[PET-OMAD-S (machine-learned potential)] niobium mononitride (NbN) (space group I41md) (remark: without LO-TO splitting): highest-frequency Γ mode without LO–TO splitting = 530 cm⁻¹
[PBEsol] CoRhAl3 (space group P3m1): minimum optical phonon frequency ω_min at the Γ point (imaginary modes negative) = 183.9 cm⁻¹, basal-plane ρe-ph at room temperature = 18.00 μΩ·cm, phonon-limited resistivity along the c axis at room temperature = 22.64 μΩ·cm, total EPC strength λ = 0.493, electron mean free path λ (300 K) = 5.483 nm